Simulation summary

MgSnGe2N4 in Cm was studied in PBEsol, where its a equals 8.929 angstrom, its lattice parameter b equals 5.576 angstrom, its cell parameter along the c axis equals 5.118 angstrom, its density ρ equals 5.364 g/cm³, its avg. NN distance r$_{NN}$ equals 1.909 angstrom and its angle between the a and c axes of the conventional cell equals 123.2 deg.